DFT results

We ran SevenNet-0 (machine-learned potential) on η-AuSn4 (Ccce) and found that its formation enthalpy is -0.10 eV per atom. Experiment gives AuSn4 (η, Aea2) a formation enthalpy of -38.7 kJ/mol (273 K).
When AgGaSn (Fmmm) is calculated with BEEF-vdW, the formation enthalpy is 0.06 eV per atom.
When AlWN3 (Ama2) is calculated with LDA (remark: doubtful: it includes the strain energy of another functional's geometry), the formation enthalpy is -0.76 eV per atom.
We ran r²SCAN on CInTiW (P63mc) and found that its formation enthalpy is -0.41 eV per atom.
When C6Ti5Zr (P4/mmm) is calculated with rMS-RPBEl (remark: doubtful: it includes the strain energy of another functional's geometry), the formation enthalpy is -0.86 eV per atom.
We ran WC on IrLiSbSc (F-43m) and found that its formation enthalpy is -0.81 eV per atom.
We ran LDA on BiK3Te4 (I-43m) and found that its formation enthalpy is -0.60 eV per atom.
When NaVI3 (P63/mmc) is calculated with PBEsol (remark: not the ground state), the formation enthalpy is -0.80 eV per atom.
When AgCuGe2Sr (I-4m2) is calculated with optB88-vdW, the formation enthalpy is -0.36 eV per atom.
We ran BEEF-vdW on ordered Al0.5In0.5Pt (Pmm2) and found that its formation enthalpy is -0.60 eV per atom.
We ran PBEsol on Cu2S3Ti (C2/m) and found that its formation enthalpy is -0.83 eV per atom.
When O9Sc4Sr3 (R-3) is calculated with PBEsol, the formation enthalpy is -3.34 eV per atom.
We ran rVV10 on H2S3SeY2 (Pm) and found that its formation enthalpy is -1.40 eV per atom.
When PTa (P-62m) is calculated with RPA@r2SCAN, the formation enthalpy is -0.37 eV per atom.
We ran PET-OMat-S (machine-learned potential) on BCCs (P-6m2) and found that its formation enthalpy is 0.84 eV per atom.
When Hf2S3Se3W (P3m1) is calculated with vdW-DF-C09 (remark: doubtful: it includes the strain energy of another functional's geometry), the formation enthalpy is -1.20 eV per atom.
When AuFe4Hf (F-43m) is calculated with MACE-MPA-0 (machine-learned potential), the formation enthalpy is -0.18 eV per atom.
When Ra3Sr3S2O4 (P-1) is calculated with HSE06 (remark: doubtful: it includes the strain energy of another functional's geometry), the formation enthalpy is -2.31 eV per atom.
When ordered Cs0.5K0.5InO (Cm) is calculated with r2SCAN+D3(BJ), the formation enthalpy is -1.26 eV per atom.
We ran BLYP on Nb2O7Sr2 (Cmc21) (remark: doubtful: it includes the strain energy of another functional's geometry) and found that its formation enthalpy is -3.13 eV per atom.
When Cd7S2Se3Te2 (R3m) is calculated with AM05 (remark: doubtful: it includes the strain energy of another functional's geometry), the formation enthalpy is -0.49 eV per atom.
We ran r²SCAN on Fe2CoPtNi2 (P4mm) and found that its formation enthalpy is -0.07 eV per atom.
When Y4Zr2C5N (Cm) is calculated with r²SCAN, the formation enthalpy is -0.70 eV per atom.
When AgGaSrZn (R3m) is calculated with WC (remark: doubtful: it includes the strain energy of another functional's geometry), the formation enthalpy is -0.27 eV per atom.